Simulation summary

At the DFT-r2SCAN level, the W_Mo defect in Cr4MoNb (space group F-43m) (1/4 substitution) shows a DOS within ~0.4 eV of E_F of 1.196 states/eV per atom.
At the TM level, the neutral V_Pd defect (next to 12 Pd) in CuPd7 (space group Fm-3m) (32-atom supercell) (remark: doubtful) shows a DOS within ~0.4 eV of E_F of 1.349 states/eV per atom.